We ran r2SCAN+rVV10 on interstitial Ni in alpha-GeSe (Pnma) (remark: a lower state may be missing) and found that its unpaired electrons (charge +1) is 1, its unpaired electrons (charge 0) is 0.0 and its local moment on the Ni atom (charge +1, in its PAW sphere) is 0.42 μB.

When the phosphorus interstitial in ordered Ge0.25Si0.75 (No. 115) (alloy with an ordered atomic arrangement) is calculated with DFT-r2SCAN (remark: the spin is unsure; a lower state may be missing), the unpaired electrons (charge +1) is 0.0, the unpaired electrons (charge 0) is 1, the unpaired electrons (charge -1) is 0.0 and the local moment on the P atom (charge 0, in its PAW sphere) is 0.10 μB.